Simulation summary

trigonal Zr6CO2 (P-31m), on the lattice of Ti6CO2 by r2SCAN+rVV10 -> density of states within about 0.2 eV of the Fermi level 0.760 states/eV per atom
hexagonal Zr2ScN (P63/mmc) by r²SCAN -> density of states within about 0.2 eV of the Fermi level 0.983 states/eV per atom
monoclinic Cs2HfF4Br2 (C2/m) by DD-RSH-CAM -> calculated band gap 8.5 eV
Ga4N2PAs (P3m1), P3m1 order with 40% unlike pairs by GAM -> density of states within about 0.4 eV of the Fermi level 0.074 states/eV per atom